Calculated properties

Within PBE0-D3(BJ) on r2SCAN+rVV10 geometries, the reaction Si-O + NH3 → Si-NH2 + H-O of one molecule with one Si-O bond in SiO2 (amorphous, ordinary density, from bond switching) (mean over 3 typical bonds) (remark: barely checked against measurements; the glass is a bond-switching model; probably about 0.2 eV too low, to judge by coupled cluster on molecules; at some sites the attacked bond doesn't fully break; at some sites it includes the molecule's move from another atom, where it may react more easily) is found to have a transition-state energy above the molecule's lowest state beside the bond of 2.05 eV.